Simulation summary

PET-OMat-S (machine-learned potential) gives a neutral missing iridium atom (v_Ir) in BaIr (P63/mmc, No. 194) (32-atom cell, Ba-rich) an E_form of 1.35 eV.

PBEsol gives Ti substituting for Zr (6-fold site) in Zr10FeSb5 (C2) (1 in 20) an energy of substitution of 0.03 eV.